Calculated properties

(210)-oriented orthorhombic GeN2Zn surface in No. 33 by r²SCAN (remark: may be polar) => surface energy 2.0 J/m²
β-AgGaO2 by HSE06 with spin-orbit coupling, on the junction's k-mesh => calculated band gap of the junction's crystal, with spin-orbit coupling 1.77 eV
rock-salt ZnO in Fm-3m by B3LYP => net moment 0.0 μB per atom [experiment: ZnO (P63mc): saturation moment per atom 0.0045 μB (298 K, defect-induced magnetism, 480 nm thick film, maximum versus thickness; bulk is diamagnetic, SQUID magnetometry)]
La2W2O9 in P-1 by r²SCAN => electronic permittivity by r2SCAN 4.54
Bi2Ga2Te5 in P-3m1, (0001) surface by r2SCAN+rVV10 => work function 4.7 eV
Y4P3 in R-3m by rev-vdW-DF2 => volume 25 Å³ per atom
Sr2MgWO6 (strontium magnesium tungsten oxide) in No. 87, gap: HSE06, wavelength: 532, thickness: 500 by an independent-particle absorption spectrum (r2SCAN, shifted to HSE06's gap) => calculated height of the onset of absorption above the band gap 0.24 eV, refractive index at 532 nm 2.10, birefringence at 532 nm 0.008
benitoite (BaO9Si3Ti) by r²SCAN => density 3.66 g/cm³, energy above competing phases -21 meV/atom, cohesive energy 6.51 eV/atom [experiment: density 3.64 g/cm³ (benitoite, measured specific gravity)]
Mg4CdS5 in R3m by HSE => net moment 0.0 μB per atom
Cu2MgS2Se2Si in No. 5 by r2SCAN+rVV10 => volume 20 Å³ per atom
ordered Mg0.75Hg0.25Te in No. 121, temperature: 600, bands: hse06, carriers: electrons, doping: 19 by AMSET without the carriers' screening of phonons (r2SCAN's bands fitted to HSE06's, with spin-orbit coupling) => mobility of electrons at 600 K by AMSET 61 cm²/(V s), mobility of electrons at 600 K by AMSET along the second-best axis 64 cm²/(V s), share of polar phonons in the pure crystal's scattering of electrons at 600 K 98 %, rate at which polar phonons scatter electrons in the pure crystal at 600 K 133.6 per ps, mobility with 10¹⁹ electrons per cm³ at 600 K by AMSET 49 cm²/(V s), conductivity with 10¹⁹ electrons per cm³ at 600 K by AMSET 78 S/cm
CSiZr3 in No. 63 by r²SCAN => bulk modulus 156 GPa
NaCuTiS3 (sodium copper titanium sulfide) in No. 62 by HSE => calculated least direct gap 0.93 eV
K3Ag3As2 in R-3m by full matrix elements in PBEsol, on HSE06's bands => electron mobility from full matrix elements 130 cm²/(V s)
ZnSc6S4 (zinc scandium sulfide) in No. 63, (130)-oriented surface by r²SCAN => surface energy 0.9 J/m²
BaCdGa4O8 (barium cadmium gallium oxide) in No. 44 by HSEsol => calculated band gap 4.1 eV